Crystal; System; Theory; Remark; Mean ICOHP of the intact back bonds to Ge, Si before the modification (surface Ge bonded to 1 Cl of the added atoms) [eV]; Mean ICOHP of the intact back bonds to Ge, Si after the modification (surface Ge bonded to 1 Cl of the added atoms) [eV]
Si0.5Ge0.5(100)-(2×1), with one H on each dimer atom, after replacing 6.5 H per nm² by Cl; 1.23 nm² cell; r2SCAN+rVV10; "from a provisional projection; one random arrangement of the alloy"; -5.16; -5.08